Calculated properties

* Os2NiCeB2 in Cmmm: r²SCAN formation energy from the elements -0.49 eV/atom
* ZrInTe2 in R-3m: r2SCAN+rVV10 shear modulus of elasticity 22 GPa, Young's modulus E 55 GPa
* ReNbTaB in Amm2: r²SCAN mass per unit volume 14.15 g/cm^3, ΔE vs. competing phases 49 meV per atom, cohesive energy (E_coh) 7.66 eV/atom, density of states at the Fermi energy 0.25 per eV per atom
* GaPtMn2 in P4/mmm: r²SCAN atomic volume 14.8 Å³ per atom
* LaGdCl6 in P-1: r²SCAN atomic volume 25.8 Å³ per atom
* Mn2CeGe2N in P4/mmm: the learned potential PET-OMATPES, at its own relaxed structure and not DFT's MLIP-relaxed volume 15.82 Å³ per atom, ML-potential formation energy at its own relaxed geometry -0.706 eV/atom, energy above hull after MLIP-only relaxation 48 meV per atom
* MnZnK2F6 in Fm-3m: r²SCAN formation energy from the elements -2.92 eV/atom
* AlAuHf in F-43m: r²SCAN atomic volume 20.3 Å³ per atom
* AcSrAsTe in P4/nmm: r2SCAN+rVV10 atomic volume 34.8 Å³ per atom
* geikielite (MgTiO3) in R-3, (10-14) surface: r²SCAN γ_surf 1.16 J m⁻²
* hexasodium disilicate in P1: r²SCAN mass per unit volume 2.53 g/cm^3, ΔE vs. competing phases 52 meV per atom, cohesive energy (E_coh) 4.71 eV/atom
* BiPt4La2 in P4/mmm: GGA-PBE atomic volume 23.4 Å³ per atom